[SCAN] Al8Cu4Y [Immm, orthorhombic], Vac_Al^× (10-fold site), 26-atom cell, from the pure elements (remark: doubtful: it includes the strain energy of another functional's geometry): E_form = 0.82 eV